Simulation summary

| Compound | Symmetry | System | Functional | Remark | Result |
|---|---|---|---|---|---|
| MoOCl2 adsorbed on Si-terminated hexagonal MoSi2(10-11) | - | - | rev-vdW-DF2 | - | d_Mo–O of the adsorbed species 2.01 angstrom |
| Zr(NEtMe)4 adsorbed on Si(111), with one H on each top Si atom | - | coverage 0.65 per nm², intact | r2SCAN+rVV10 | - | net Bader charge of the adsorbate 0.00 e; vacuum level shift ΔE_vac due to adsorption -0.17 eV |
| reactant complex for MoF6 + cyclo[NHSiH2NHSiH2] → Mo(NHSiH2NHSiH2F)F5 in the gas phase | - | singlet; second reactant: a molecular model of a silazane ring of two Si; surface modeled: silicon nitride | ωB97X-D3(BJ) | - | Hirshfeld fragment charge (first reactant) -0.20 e |
| hydroxylated α-Al2O3(0001), with 15.3 bridging OH per nm² | - | O atom (in C10H14IrO4; bonded to C; accepting 2 H bonds from O) of the adsorbed product of the step O-H* + Ir(acac)3 → O-Ir(acac)2* + Hacac, coverage 0.73 per nm² | r2SCAN+rVV10 | the product may have lower forms | bond distance R(O–C) 1.25 angstrom; shortest d(H···A) of the accepted O–H···A hydrogen bonds 1.77 angstrom; height above the topmost non-hydrogen atom of the adsorbate-free surface 2.2 angstrom |
| C14 HfAl2 | P6_3/mmc | r2SCAN structure | r2SCAN + spin-orbit coupling + Boltzmann transport with a constant mean free path | the same calculation in r2SCAN missed its lab check; a component's sign depends on the scattering that is assumed | 295 K ordinary Hall coeff. (low field, B along a, − for electrons, + for holes) 11.5 ×10⁻¹⁰ m³/C; ordinary weak-field Hall coefficient at 295 K with the field along the c axis (negative for electron-like carriers) 7.94 ×10⁻¹⁰ m³/C; direction-averaged initial slope dρ_H/dB of the ordinary Hall resistivity at 295 K (negative if electron-like) 10.3 ×10⁻¹⁰ m³/C |
| CCHCHC adsorbed on O-precovered Rh(111) with 6.0 O atoms per nm² | - | 1.01 nm² cell | RPBE//rev-vdW-DF2 | the same calculation in rev-vdW-DF2 missed its lab check on clean surfaces | formation energy (reference species: CH4(g), H2(g)) 6.41 eV; ΔΔE_ads vs. clean surface (positive = weaker binding) 1.00 eV |
| bare a-InGaZnO4 surface | - | B atom (bonded to 3 F, and to O of the surface) of intact adsorbed BF3, coverage 0.86 per nm² | HSE06 ΔSCF on r2SCAN+rVV10 geometries | its lab check passed, but had no case like this; one small patch, and a learned potential made the glass | E_B(B 1s) (adsorbate-free surface E_vac = 0, calibrated to one experimental line) 199.81 eV |
| H3PO4-facilitated water attack on cluster-modeled SiO2 (SiF3-OSi(OH)2F) with Si-O bond rupture in an aqueous medium | - | 3 further explicit waters, etchant at 1 mol/L, associative path | ωB97M-V/C-PCM//B3LYP-D4 | this method missed its lab check | Gibbs free energy of the reactant complex relative to the separated reactants at 25 °C 12.9 kJ/mol; free energy of intermediate 1 (adduct) at 25 °C with respect to the separated reactants 25.9 kJ/mol; relative free energy of the second transition structure (H transfer) at 25 °C, with the sum of the isolated reactants set to zero 38.2 kJ/mol; relative Gibbs energy of the adduct INT2 (25 °C, separated reactants as zero) 25.2 kJ/mol; G(TS3, Si-O breaking + H transfer) − G(separated reactants) at 25 °C 40.4 kJ/mol; free energy of the product complex with respect to the isolated reactants at 25 °C 34.5 kJ/mol |
| bare Cu(111) | - | reaction Hf(NMe2)4 → C8H23HfN4* + H* (by C-H scission; Hf(NMe2)4 = tetrakis(dimethylamido)hafnium) at a full inhibitor layer of hexanethiol (bound by HexSH → C6H13S* + ½ H2; 6.1 per nm²), less one molecule per cell,, 1.48 nm² cell | r2SCAN+rVV10 | not checked against measurements; a structure isn't fully relaxed; a surface atom is drawn up, over an unknown barrier; from a constrained structure, not a true saddle; includes a rearrangement of the surface; the inhibitors move aside, over an unknown barrier | apparent activation energy relative to the separated reactants 2.99 eV; transition-state energy relative to the adsorbed state 3.55 eV |
| LaF3(0001) | - | reaction La* + 3 F* + Hacnac(g) → La vacancy + LaF2(acnac)(g) + HF(g) (acnac = 4-iminopent-2-en-2-olate) at a top La atom (originally bonded to 9 F), 1.33 nm² cell | r2SCAN+rVV10 | this method missed its lab check on which materials etch | total reaction energy per atom removed 6.32 eV |
| Ta2O5 in the amorphous state | - | reaction Ta-O + H2O → Ta-OH + H-O of one molecule with one Ta-O bond, at one 1.92 Å bond picked for a low product, with the attacked Ta bonded to 6 O, and the leaving O to 2 Ta at an angle of 143° to the bond, at the transition state | r2SCAN+rVV10 | a learned potential made the glass; the attacked bond doesn't fully break | wavenumber of the imaginary mode with the remaining glass immobilised 855 cm^-1; Ta···O separation of the attacked centre and the leaving atom 2.10 angstrom; Ta–O distance (attacked atom to the molecule's O) 2.10 angstrom; d(O_molecule–H_transferred) 1.26 angstrom; d(O_leaving–H_transferred) 1.18 angstrom |
| gaseous W(CO)4(PF3)⁺ | - | cation of: tetracarbonyl(trifluorophosphine)tungsten | ωB97M-V//ωB97X-D3(BJ) | - | spin multiplicity of the ground state 2 |